Calculated properties

InTlYRbI$_6$ (R3)
functional: DFT (r2SCAN)
heat of formation: -1.4 eV atom⁻¹

Pt$_9$Fe$_2$V (P4/mmm), neutral vanadium-on-Pt antisite (site 1 of 4), pure-element reservoirs, 48-atom supercell
functional: SOGGA11
remark: doubtful: it includes the strain energy of another functional's geometry
defect formation energy: -0.8 eV